First-principles data

| formula | space group | case | method | remark | result |
|---|---|---|---|---|---|
| monoclinic HfO2 | No. 14 | palladium substituting for hafnium, charge +2, spin 1, about C1 symmetry, nucleus: O with 1 Pd at 2.00 Å and 2 Hf at 2.29 to 2.39 Å, with the most spin | DFT-HSE06 | - | p-orbital spin population in the atom's PAW sphere 0.707 electrons |
| gaseous tfac | - | name: the neutral radical of the trifluoroacetylacetonato ligand | G0W0@ωB97X-D3(BJ)//ωB97X-D3(BJ) | not checked against measurements | E_B of occupied level 25 (numbered from the HOMO, degenerate levels grouped) 23.9 eV; E_B of occupied level 26 (numbered from the HOMO, degenerate levels grouped) 24.9 eV; E_B of occupied level 27 (numbered from the HOMO, degenerate levels grouped) 26.0 eV; E_B of occupied level 28 (numbered from the HOMO, degenerate levels grouped) 32.8 eV; E_B of occupied level 29 (numbered from the HOMO, degenerate levels grouped) 33.5 eV; E_B of occupied level 30 (numbered from the HOMO, degenerate levels grouped) 38.7 eV |